Within harmonic transition-state theory on RPBE//rev-vdW-DF2, CH3CCC(CH3)O* dissociation to CH3CCCCH3* + O* at the (110) surface of molybdenum is found to have a log10 of the forward rate constant in s⁻¹ (200 °C) of 10.8, a log10 of the forward rate constant in s⁻¹ (300 °C) of 11.2, a log10 of the forward rate constant in s⁻¹ (400 °C) of 11.5, a log10 of the backward rate constant in s⁻¹ (300 °C, per site at unit coverages) of -1.3 and a log10 of the reaction probability per collision from the gas (300 °C) of 0.0.

the reaction Ru(C2H5)Cp(CO)2* → Ru(cyclo[CCHCHCHCH])(C2H5)(CO)2* + H* on Ru(0001) precovered with 1.3 (Cp) per nm² (supercell area of 1.59 nm²) was studied in harmonic transition-state theory on r²SCAN+rVV10//rev-vdW-DF2 (remark: the same calculation in rev-vdW-DF2 missed its lab check on clean surfaces' barriers; may be too fast, as any rise to the separated fragments isn't counted), where its log10 of the forward rate constant in s⁻¹ (200 °C) equals 12.3, its log10 of the forward rate constant in s⁻¹ (300 °C) equals 12.3, its log10 of the forward rate constant in s⁻¹ (400 °C) equals 12.2 and its log10 of the reaction probability per collision from the gas (300 °C, if the layer doesn't block it) equals 0.0.

Within harmonic transition-state theory on optB88-vdW//rev-vdW-DF2, SiCH3(ads) + H(ads) → CH4(ads) + Si(ads) on Si-terminated NbSi2(10-12) (remark: the same calculation in rev-vdW-DF2 missed its lab check on barriers) is found to have a log10 of the forward rate constant in s⁻¹ (200 °C, per site at unit coverages) of -11.1, a log10 of the forward rate constant in s⁻¹ (300 °C, per site at unit coverages) of -6.8, a log10 of the forward rate constant in s⁻¹ (400 °C, per site at unit coverages) of -3.8 and a log10 of the backward rate constant in s⁻¹ (300 °C, per site at unit coverages) of -4.2.

Within harmonic transition-state theory on RPBE//rev-vdW-DF2, the reaction CF2C(O)O* → CFC(O)O* + F* on Ir(111) is found to have a log10 of the forward rate constant in s⁻¹ (200 °C) of 10.1, a log10 of the forward rate constant in s⁻¹ (300 °C) of 10.6, a log10 of the forward rate constant in s⁻¹ (400 °C) of 11.0 and a log10 of the backward rate constant in s⁻¹ (300 °C, per site at unit coverages) of 7.5.